First-principles data

A C atom (bonded to 3 H and N; C-N 1.45 Å; one of 3 alike) of intact adsorbed Al(NMe2)3 on Ru(0001)-(2×2) with 0.25 ML of O in hcp sites (adsorbed at an areal density of 0.99/nm²) was studied in r²SCAN ΔSCF on r²SCAN+rVV10 geometries (remark: not checked against measurements), where its core-level C 1s binding-energy shift (relative to C bonded to 3 H and N in gaseous Al(NMe2)3, after adding the adsorbate-free surface's work function) equals -0.56 eV, its initial-state part of the C 1s shift (relative to C bonded to 3 H and N in gaseous Al(NMe2)3, after adding the adsorbate-free surface's work function) equals 1.24 eV and its final-state (screening) part of the C 1s shift (relative to C bonded to 3 H and N in gaseous Al(NMe2)3, after adding the adsorbate-free surface's work function) equals -1.80 eV.
Within PBEsol ΔSCF on r²SCAN+rVV10 geometries, a C atom (bonded to 3 F, and to Cu of the surface) of intact adsorbed CF3 on pristine Cu(111) (adsorbed at an areal density of 1.14/nm²) (remark: not checked against measurements) is found to have a core-level C 1s binding-energy shift (relative to C bonded to 4 H in gaseous CH4, after adding the adsorbate-free surface's work function) of 3.12 eV.
A C atom (in C2H5Zn; bonded to 3 H and C) of reacted ZnEt2 (split into C2H5Zn (on Ge) and C2H5 (on Si)) on Si0.5Ge0.5(100)-(2×1), with one H on each dimer atom (coverage 0.82 per nm²) was studied in r²SCAN ΔSCF on r²SCAN+rVV10 geometries (remark: not checked against measurements; one random arrangement of the alloy; other products may be lower), where its core-level C 1s binding-energy shift (relative to C bonded to 3 H and C in gaseous ZnEt2) equals -0.64 eV, its initial-state part of the C 1s shift (relative to C bonded to 3 H and C in gaseous ZnEt2) equals 0.49 eV and its final-state (screening) part of the C 1s shift (relative to C bonded to 3 H and C in gaseous ZnEt2) equals -1.13 eV.
A C atom (bonded to H, O and 2 C) of intact adsorbed AlMe2(OiPr) on hydroxylated m-HfO₂(-111) slab with 2.3 singly coordinated and 2.3 bridge-bonded OH groups per nm² of surface (adsorbed at an areal density of 0.76/nm²) was studied in r²SCAN ΔSCF on r²SCAN+rVV10 geometries (remark: not checked against measurements), where its core-level C 1s binding-energy shift (relative to C bonded to H, O and 2 C in gaseous AlMe2(OiPr)) equals -0.85 eV, its initial-state part of the C 1s shift (relative to C bonded to H, O and 2 C in gaseous AlMe2(OiPr)) equals 0.27 eV and its final-state (screening) part of the C 1s shift (relative to C bonded to H, O and 2 C in gaseous AlMe2(OiPr)) equals -1.12 eV.